DFT results

[r2SCAN+rVV10] RuN3Cl2 (C2/m), (10-1) surface: surface energy = 0.10 J/m²
[r2SCAN+rVV10] rhombohedral In1 Si1 Te3(0001) surface (R-3, No. 148): surface energy = 0.14 J/m²
[r2SCAN] tetragonal La8 Ni1 Rh5(101) surface (I-4, No. 82), without spin polarization: surface energy = 0.89 J/m²
[r2SCAN] orthorhombic Mn5 Pt7(011) surface (Pmmm, No. 47): surface energy = 2.05 J/m²
[r2SCAN] wurtzite-derived beryllium silicon nitride(210) surface (remark: may be polar): surface energy = 2.79 J/m²
[r2SCAN+rVV10] orthorhombic Ga1 In3 Li1 P3 S1 Te1(011) surface (Imm2, No. 44): surface energy = 0.73 J/m²
[r2SCAN] rhombohedral In2 Se1 Te3 Y2(0001) surface (R3m, No. 160) (remark: may be polar): surface energy = 0.39 J/m²
[r2SCAN+rVV10] orthorhombic Cu5 Sn1 Th1(101) surface (Pnma, No. 62): surface energy = 1.67 J/m²
[r2SCAN+rVV10] trigonal Ta2 Ti1(10-10) surface (P-3m1, No. 164): surface energy = 2.77 J/m²
[r2SCAN] rhombohedral Ta6 Zn7(01-18) surface (R-3m, No. 166): surface energy = 2.47 J/m²
[r2SCAN] orthorhombic barium orthosilicate(001) surface: surface energy = 0.65 J/m²
[r2SCAN+U] rhombohedral Al3 Fe1 O6(0001) surface (R3, No. 146): surface energy = 1.60 J/m²
[r2SCAN] PbGeF6 (R-3), (41-50) surface: surface energy = 0.30 J/m²
[r2SCAN] Cu4Zn3Sn (Im-3m), (110) surface: surface energy = 0.78 J/m²
[r2SCAN] rhombohedral Gd1 Lu3 O6(0001) surface (R3, No. 146): surface energy = 1.60 J/m²
[r2SCAN+rVV10] tolovkite (IrSbS) (P213, No. 198), (100)-oriented surface: surface energy = 1.52 J/m²
[r2SCAN] tetragonal As1 Cd1 Sb3 Zn1(001) surface (P41, No. 76): surface energy = 0.28 J/m²
[r2SCAN] orthorhombic silver niobate (AgNbO3) (Pbcm, No. 57), (110)-oriented surface: surface energy = 0.75 J/m²
[r2SCAN+rVV10] Pb4Bi3 (P63/m), (12-30) surface: surface energy = 0.43 J/m²
[r2SCAN+rVV10] cubic silver iodide (AgI) (F-43m, No. 216), (100)-oriented surface: surface energy = 0.20 J/m²
[PBEsol] monoclinic Ca5 Rh1 Sm2(001) surface (P21/m, No. 11): surface energy = 0.54 J/m²
[r2SCAN] tetragonal ruthenium monoboride (RuB) (I41md, No. 109), (112)-oriented surface: surface energy = 2.61 J/m²
[r2SCAN+rVV10] Hg3SeS2 (Pnma), (021) surface (remark: perhaps lowered by a distortion): surface energy = 0.28 J/m²
[r2SCAN] hexagonal zirconium nitride (ZrN) (P63/mmc, No. 194), (10-11)-oriented surface: surface energy = 2.27 J/m²